DFT results

| formula | case | theory | remark | ¹⁷O quadrupole coupling constant (C_Q) [MHz] | EFG asymmetry parameter η |
|---|---|---|---|---|---|
| amorphous form of InGaZnO4 | O atom (bonded to 2 In and 1 Ga; 2.82 Å from the defect) at an O vacancy holding one H (charge +1; as H on metal; the missing O was bonded to 2 In, 1 Ga and 1 Zn; nearest metals Ga at 1.7 Å, In at 2.4 Å, Zn at 2.6 Å, In at 2.8 Å and Zn at 3.2 Å) | r²SCAN | such values missed their lab check; a learned potential made the glass | 5.90 | 0.34 |